compound  space group  theory  mean atomic volume [Å³ per atom]
Zn5S3SeTe  R3m  GGA-PBE  23.1
Al<sub>2</sub>Ta  Fm-3m, #225  GGA-PBEsol  20.2
NiCo<sub>2</sub>Si<sub>6</sub>  I4/mmm, #139  PET-OMAD-S (machine-learned potential)  12.6
Hg2SSe  R3m  PET-OMAD-S (machine-learned potential)  27.0